At the r2SCAN level, a Zn atom (neighbours O at 1.88, 2.01, 2.02 and 2.06 Å; nearest metal Ga at 2.81 Å) in amorphous InGaZnO4 of low density (5.53 g/cm³) (defect-free, quenched sample 4) (remark: not checked against measurements; a learned potential made the glass) shows an initial-state Zn 1s binding-energy shift (relative to its element's mean in the defect-free film) of 0.01 eV.